r2SCAN+rVV10 predicts that the reaction O-SiMe2(NMe2)* + N2O → O-SiMe(NMe2)(OMe)* + N2 (oxidant's insertion; following O-H* + SiMe2(NMe2)2 → O-SiMe2(NMe2)* + HNMe2; the grafted Si is bonded to one O of the surface) on α-cristobalite SiO2(101) with 4.9 single Si-OH groups per nm² (periodic surface cell, 1.63 nm²) (remark: not checked against measurements) has an activation energy from the adsorbed state of 2.66 eV, an apparent barrier referenced to separated reactants of 2.37 eV, an Ea,rev (from adsorbed products) of 5.44 eV and an overall reaction barrier, maximum energy rise from any state to a subsequent state, including product desorption of 2.66 eV. RPBE//r2SCAN+rVV10 predicts that the reaction Si2H6(g) → Si2H5* + H* (dissociative adsorption) at the two atoms of one dimer (bare Si and bare Si) on clean Si(001)-2×1, strained by −1.5% in its plane (2.29 nm² cell) (remark: r2SCAN+rVV10 missed its lab check on barriers) has an activation energy from the adsorbed state of 0.20 eV, an apparent barrier referenced to separated reactants of 0.34 eV, an activation energy for the back reaction of 1.90 eV and an Ea,overall (largest energy increase from any state to a later one) of 0.34 eV. RPBE//r2SCAN+rVV10 predicts that the etch step (*N)2(*NH)SiF + HF(g) → (*N)2SiF2···*NH2 (HF adding across the Si-N back bond (to *NH)) on β-Si3N4(0001) (F: 6.0 nm⁻², NH: 6.0 nm⁻²) (supercell cross-section 1.50 nm²) (remark: r2SCAN+rVV10 missed its lab check on barriers) has an activation energy from the adsorbed state of 1.47 eV, a ΔE‡ measured from the separated reactants of 1.48 eV and an energy barrier for the reverse reaction of 0.71 eV.